Compound; Space group; Method; Result
monoclinic Li2NiTiO4; P2/m, monoclinic; r2SCAN+U shifted to the HSE06 gap; "direct-transition absorption onset at α = 1 × 10⁴ cm⁻¹ 3.97 eV; computed onset energy in excess of the band gap Eg 0.82 eV; direct-transition absorption onset at α = 10 × 10⁴ cm⁻¹ 4.11 eV; direct contribution to the absorption coefficient at 589 nm 0.00 per μm; maximum theoretical PV efficiency for a 0.5-micrometer-thick absorber (direct absorption only) 0.7 %"
triclinic Mn(PO4)(OH); P-1, triclinic; r2SCAN+U; "Curie transition temperature 28 K; mean-field ordering temperature 38 K; paramagnetic Curie temperature θp 38 K; bandwidth of spin-wave excitations 14 meV; spin stiffness D 26 meV Å²; exchange stiffness A 0.38 pJ/m"
AgNbSe2; P63/mmc; r2SCAN; "intraband plasma frequency 1.31 eV; r.m.s. Fermi speed 2.98 ×10⁵ m/s; product of electrical resistivity ρ and carrier mean free path λ 90.2 ×10⁻¹⁶ Ω m²; smallest principal plasma frequency 1.24 eV; maximum plasma frequency 1.34 eV; resistivity scaling figure of merit ρλ for the best axis 79.1 ×10⁻¹⁶ Ω m²"
orthorhombic Sc3TaN4; Cmmm, orthorhombic; r2SCAN; atomic volume 11.0 Å³ per atom
hexagonal Cs3Fe2Br9; P63/mmc, hexagonal; r2SCAN+U+rVV10; "B/G ratio 1.79; longitudinal wave speed cL 2.49 km s⁻¹; vt 1.41 km s⁻¹; average elastic wave velocity vm 1.57 km s⁻¹; Debye temperature θD 146 K; κph,min 0.29 W m⁻¹ K⁻¹"
orthorhombic BaSrAuGeSi2; Fmmm, orthorhombic; r2SCAN; "electric field gradient Vzz at Si 2.08 ×10²¹ V/m²; asymmetry parameter of the electric field gradient at Si 0.23"
orthorhombic Fe3Rh4Zn; Pmmm, orthorhombic; r2SCAN; Zn local moment -0.04 μB
monoclinic Ag3RuBr7; Cm, monoclinic; r2SCAN+rVV10; g(EF) 0.11 per eV per atom
orthorhombic Ca3Ir; Pnma, orthorhombic; r2SCAN; "Im ε_inter at ħω = 3 eV 8.4; Im ε_inter at ħω = 5 eV 3.3"
YPd4Au2; I4/mmm; r2SCAN; "wavelength of the reflectance dip 460 nm; reflectivity at the dip wavelength 49 %"
monoclinic C13H12N4O4; P21, monoclinic; r2SCAN+rVV10; "Bader partial charge averaged over C sites 0.20 e; Bader partial charge averaged over H sites 0.11 e; Bader partial charge averaged over O sites -0.51 e; Bader partial charge averaged over N sites -0.47 e"
BaMg2CoGa; P4/mmm; r2SCAN; "intraband plasma frequency 2.06 eV; r.m.s. Fermi speed 3.55 ×10⁵ m/s; product of electrical resistivity ρ and carrier mean free path λ 45.0 ×10⁻¹⁶ Ω m²; smallest principal plasma frequency 1.87 eV; maximum plasma frequency 2.39 eV; resistivity scaling figure of merit ρλ for the best axis 31.8 ×10⁻¹⁶ Ω m²"
tetragonal Ba2Au3GaAl4; P-4m2, tetragonal; r2SCAN; "abs(CQ) for Ga 31.0 MHz; highest pure quadrupole resonance frequency of gallium 15.5 MHz"
monoclinic Ca4GeI4; C2/m, monoclinic; r2SCAN+rVV10; "shortest Ca–Ge bond length 2.84 Å; shortest Ca–I bond length 3.19 Å"
CaY3Rh4; P4/mmm; r2SCAN; "optical dielectric constant (real part, 633 nm) -5.5; optical dielectric constant (imaginary part, 633 nm) 9.1"
Y10C3Bi4; I4/mmm; r2SCAN+rVV10; "Im ε_inter at ħω = 3 eV 11; Im ε_inter at ħω = 5 eV 7.8"
trigonal Sr3MnSi2O8; P-3m1, trigonal; r2SCAN+U; atomic volume 13.2 Å³ per atom
monoclinic Pd2Pt3Au; C2/m, monoclinic; r2SCAN; g(EF) 1.53 per eV per atom
orthorhombic Mg2NiIn3; Cmcm, orthorhombic; r2SCAN; ΔEf -0.12 eV per atom
MgHgBr2; R-3m; r2SCAN+rVV10 shifted to the HSE06 gap; "direct-transition absorption onset at α = 1 × 10⁴ cm⁻¹ 3.07 eV; computed onset energy in excess of the band gap Eg 0.47 eV; direct-transition absorption onset at α = 10 × 10⁴ cm⁻¹ 3.07 eV; direct contribution to the absorption coefficient at 589 nm 0.00 per μm; maximum theoretical PV efficiency for a 0.5-micrometer-thick absorber (direct absorption only) 3.1 %"
triclinic C20H18F8I2N4O2; P-1, triclinic; r2SCAN+rVV10; VB1–VB2 splitting 0.06 eV
LaAgAu4; F-43m; r2SCAN; "La 5d orbital occupancy per atom 2.3; mean energy of the filled lanthanum 5d states measured from the Fermi level -3.13 eV; La 4f orbital occupancy per atom 0.2; mean energy of the filled lanthanum 4f states measured from the Fermi level -2.81 eV; Ag 4d orbital occupancy per atom 9.9; mean energy of the filled silver 4d states measured from the Fermi level -4.58 eV"
triclinic Cs3B3Se10; P-1, triclinic; r2SCAN+rVV10; "me* at 15° from b 1.4 m₀; electron effective mass me* at 22° to [10−1] 4.2 m₀; electron effective mass me* at 12° to [1−11] 9.1 m₀"
rhombohedral Cs4IrH6; R-3c, rhombohedral; r2SCAN+rVV10; "perceptual lightness L* 23; a* coordinate in CIELAB color space -3; yellowness (b*) -12; C* value in CIELAB color space 12"
tetragonal Sc2AuZn; P4/mmm, tetragonal; r2SCAN; "intraband plasma frequency 4.14 eV; r.m.s. Fermi speed 4.84 ×10⁵ m/s; product of electrical resistivity ρ and carrier mean free path λ 14.4 ×10⁻¹⁶ Ω m²; smallest principal plasma frequency 2.96 eV; maximum plasma frequency 4.62 eV; resistivity scaling figure of merit ρλ for the best axis 11.6 ×10⁻¹⁶ Ω m²"
cubic Ba2Sr6Ag; Fm-3m, cubic; r2SCAN; "shear modulus μ 5.9 GPa; modulus of elasticity 15.2 GPa; lateral contraction ratio ν 0.30; ρ 3.03 g/cm^3; bulk modulus 12.4 GPa; universal elastic anisotropy index 1.1"
monoclinic Zr3C2; C2/m, monoclinic; r2SCAN; atomic volume 15.8 Å³ per atom
monoclinic Na2PaNpO6; P21/c, monoclinic; r2SCAN shifted to the HSE06 gap; "refractive index at 589 nm for light polarized at 58° to a 2.00; 589 nm refractive index for polarization 24° off the c-axis 2.05; refractive index for 589 nm light polarised parallel to the b-axis 2.06"
tetragonal VWMo2; P4/mmm, tetragonal; r2SCAN; "Im ε_inter at ħω = 0.5 eV 24; Im ε_inter at ħω = 0.75 eV 26; Im ε_inter at ħω = 1 eV 35; Im ε_inter at ħω = 1.25 eV 36; Im ε_inter at ħω = 1.5 eV 33; Im ε_inter at ħω = 2 eV 25"
orthorhombic Sc2NiPt2Cu; Ibam, orthorhombic; r2SCAN; "optical dielectric constant (real part, 633 nm) 1.8; optical dielectric constant (imaginary part, 633 nm) 27"
Ti2FeCu; P4/mmm; r2SCAN; net magnetization 0.06 μB per atom
Li3SbS4; Pmn21; r2SCAN; "shortest Sb–S bond length 2.34 Å; shortest Li–S bond length 2.41 Å"